Computed values

SiH3SiH2 adsorbed on Ru/Si-terminated CsCl-type RuSi(110) precovered with 8.2 Si per nm² (supercell area of 0.97 nm²) was studied in rev-vdW-DF2 (remark: this method missed its lab check on clean surfaces; the surface itself rearranges; an adsorbed state may be short-lived; a bond is so stretched that an adsorbate may be little more than its pieces; the clean surface was searched harder than the layer), where its coverage-induced change in adsorption energy from the clean surface (positive if weaker) equals 1.54 eV.

RhCl(PF3)2 adsorbed on Rh(211) precovered with 4.5 Si per nm² (1.78 nm² cell) was studied in r2SCAN+rVV10//rev-vdW-DF2 (remark: the same calculation in rev-vdW-DF2 missed its lab check on clean surfaces; a bond is so stretched that an adsorbate may be little more than its pieces; it may split as it lands; an adsorbed state may be short-lived; the slab's lower magnetic state isn't used), where its coverage-induced change in adsorption energy from the clean surface (positive if weaker) equals 0.10 eV.

Within optB88-vdW//rev-vdW-DF2, Ni(acac)2 adsorbed on Ni/Si-terminated NiSi(111) precovered with 2.6 H per nm² (1.54 nm² cell, acac: acetylacetonate) (remark: the same calculation in rev-vdW-DF2 missed its lab check on clean surfaces; it binds differently on the clean surface) is found to have a coverage-induced change in adsorption energy from the clean surface (positive if weaker) of 0.06 eV.

Within rev-vdW-DF2, Mo((CH3)3CN)2(N(CH3)2)2 adsorbed on Mo(321) precovered with 5.4 CO per nm² (supercell area of 1.67 nm²) (remark: this method missed its lab check on clean surfaces; an adsorbed state may be short-lived) is found to have a coverage-induced change in adsorption energy from the clean surface (positive if weaker) of 1.32 eV.